compound; space group; functional; DD-r²SCANH direct–fundamental gap difference E_g,dir − E_g [eV]
BaCu2GeSe4; P3121; DD-r2SCANH with spin-orbit coupling; 0.00
scheelite-type BaMoO4; I41/a; DD-r2SCANH with spin-orbit coupling; 0.00
RbLiSe2O7; P-1; DD-r2SCANH with spin-orbit coupling; 0.00
MgZn2Se2S; Cmc21; DD-r2SCANH with spin-orbit coupling; 0.00
Tl6Si2O7; P-3; DD-r2SCANH with spin-orbit coupling; 0.02
chalcopyrite MgSnAs2; -; DD-r2SCANH with spin-orbit coupling; 0.00
rhombohedral NaNbO3; R3c; DD-r2SCANH with spin-orbit coupling; 0.00
BiScO3; C2/c; DD-r2SCANH with spin-orbit coupling; 0.16
half-Heusler ZrIrAs; F-43m; DD-r2SCANH with spin-orbit coupling; 0.00
SrSi7P10; P1; DD-r2SCANH with spin-orbit coupling; 0.12
CaB2O4; Pbcn; DD-r2SCANH; 0.11
CO2; P42/mnm; DD-r2SCANH; 0.57
SnSb4Se8; F-43m; DD-r2SCANH with spin-orbit coupling; 0.41
Ag2InAlTe4; I-4; DD-r2SCANH with spin-orbit coupling; 0.00
Zn(IO3)2·2H2O; P-1; DD-r2SCANH with spin-orbit coupling; 0.36
Al2Te3; Cc; DD-r2SCANH with spin-orbit coupling; 0.18